Compound	Space group	System	Method	Remark	Result
O2 on NH2-functionalized α-cristobalite SiO2(101) (4.9 NH2 per nm²)	-	coverage 0.61 per nm², intact	RPBE-D3//r2SCAN+rVV10	not checked against measurements; the surface is metastable, as it has a lower form	ΔE_ads (negative means binding) -0.13 eV
O-covered Ir(111) (0.25 ML, fcc sites, 2×2)	-	N atom (bonded to 2 C and Zr; N-C 1.37 to 1.45 Å, N-Zr 2.15 Å; one of 2 alike) of intact adsorbed ZrCp(NMe2)3, coverage 0.98 per nm²	PBEsol ΔSCF on r2SCAN+rVV10 geometries	not checked against measurements	core-level N 1s binding-energy shift (relative to N bonded to 2 C and Zr in gaseous ZrCp(NMe2)3, a mean over 3 such atoms, after adding the adsorbate-free surface's work function) 0.33 eV
amorphous In-Zn oxide (In:Zn = 1:3)	-	O atom (bonded to 2 In and 1 Zn; 3.50 Å from the defect) at an O vacancy (charge +2; the missing O was bonded to 3 In and 1 Zn; nearest metals In at 2.0 Å, Zn at 2.3 Å, In at 2.4 Å, In at 2.7 Å and In at 3.5 Å)	HSE06 on r2SCAN geometries	such values missed their lab check; a learned potential made the glass; includes a lasting rearrangement of the glass	electric quadrupole coupling constant C_Q of the O-17 nucleus 4.79 MHz
initially bare monoclinic ZrO2(-111), then modified (O replaced by 2 F: 10.5 per nm²)	-	recoil ejection of ZrF from the surface, kick along the outward normal to the group ZrF as a whole with ligands that it shared with its neighbours, which has 3 Zr-O, 4 Zr-F and 1 F-Zr bonds to the surface and whose Zr lies 4.33 Å below the highest atom, 1.33 nm² cell at 0 K, one trajectory after a recoil of 19.78 eV, the departing fragment being the kicked atoms with any ligands that hung on them, less any that have broken away	r2SCAN molecular dynamics	may be off, as the trajectory didn't conserve energy well	drag-back force on the escaping fragment at 9.06 fs 7.44 eV/Å; drag-back force on the escaping fragment at 19.05 fs 6.94 eV/Å; drag-back force on the escaping fragment at 30.03 fs 4.84 eV/Å; drag-back force on the escaping fragment at 41.61 fs 3.07 eV/Å; drag-back force on the escaping fragment at 54.76 fs 1.55 eV/Å; drag-back force on the escaping fragment at 68.85 fs 1.47 eV/Å
gas-phase dissociation Co(iPr-amd)2 → Co(iPr-amd) + iPr-amd	-	iPr-amd: N,N'-diisopropylacetamidinato	PBE0-D3(BJ)//ωB97X-D3(BJ)	not checked against measurements	bond dissociation energy (BDE) at 0 K 4.23 eV
H2O(ads) → OH(ads) + H(ads) on Mo(110) at a CH2CHCHCH2 precoverage of 1.8 nm⁻²	-	1.12 nm² cell	RPBE//rev-vdW-DF2	not checked against measurements; the layer has a lower arrangement that the search missed	reaction energy with each species adsorbed separately -1.18 eV
gas-phase ion-pair formation e⁻ + TaCl3(OiPr)2 → TaCl3(OiPr)⁻ + OiPr⁺ (rearranged) + e⁻	-	-	PBE0-D3(BJ)//ωB97X-D3(BJ)	not checked against measurements	reaction threshold energy from thermochemistry at 0 K 8.51 eV
amorphous In-Zn oxide (In:Zn = 5:1)	-	In atom (bonded to 6 O; 3.46 Å from the defect) at interstitial H (charge -1; as H on metal; nearest metals In at 1.7 Å, In at 2.5 Å, In at 3.1 Å, In at 3.3 Å and In at 3.4 Å)	LAK on r2SCAN geometries	such values missed their lab check, which had only other elements; a learned potential made the glass; usually not the lowest form at this charge; includes a lasting rearrangement of the glass	QCC C_Q for In-115 257 MHz
V on Ta's site in amorphous Ta50Si20N30	-	mean over sites	RPBE on r2SCAN geometries	not checked against measurements; a learned potential made the glass; sites were chosen for an easy hop of the host's atom	vacancy binding energy, E_b, with a neighbouring Ta vacancy (positive if attractive) -0.17 eV; ΔE‡ for the hop into a neighboring Ta vacancy 1.25 eV; vacancy-hop activation energy relative to Ta self-diffusion (migration barrier difference minus binding energy) -0.40 eV
zinc-blende InP	F-43m	P–Be complex (P_In–Be_In), charge -1, Cs symmetry, local vibrational mode: the 2nd highest of 13 found about its light atoms	r²SCAN	further local modes may be missing; the cell may be too small	harmonic vibrational frequency 458 cm-1; ω_harm (64-site cell, 1 k-point) 467 cm-1
Si0.5Ge0.5(100)-2×1 capped with one Cl per dimer atom	-	etch step Cl(g) → Cl (on its neighbour Si), with none of the surface's bonds parted (the first reaction of Cl• near the Ge-Si back bond of (*Si)2(*SiCl)GeCl), near the site: one Si atom starts bonded to Si at 2.35, Ge at 2.38, Ge at 2.40, Ge at 2.40 Å, 1.22 nm² cell	r2SCAN+rVV10	one random arrangement of the alloy; without the halogen atom's spin-orbit coupling	zero-point energy contribution to the adsorption energy prior to reaction 0.01 eV
solid C10H30O11Si8 (SMILES C[Si]1(C)O[Si]2(C)O[Si]3(C)O[Si](C)(C)O[Si]4(C)O[Si](C)(O2)O[Si](C)(O1)O[Si](C)(O3)O4)	-	molecular crystal, space group Pnna, 8 formula units per primitive cell	rev-vdW-DF2	this method missed its lab check on differences between like compounds; this functional's sublimation energies depend on the pseudopotentials	static-lattice sublimation energy 153.9 kJ mol⁻¹; heat of sublimation at 298 K (approximated as static energy − 2RT) 148.9 kJ mol⁻¹; static sublimation energy without molecular relaxation 159.5 kJ mol⁻¹; energy change on relaxing an isolated molecule from its crystal geometry -5.6 kJ mol⁻¹